Q: What does r2SCAN give for interstitial H in amorphous InGaZnO4 (charge -1, with H bonded to Zn at 1.67 Å, Zn at 1.76 Å, and 2.56 Å from the nearest O) (remark: a learned potential made the glass; this method's wavenumbers just missed their lab check)?
A: The highest harmonic wavenumber of H is 1450 cm-1 and the Bader charge of H is -0.45 e.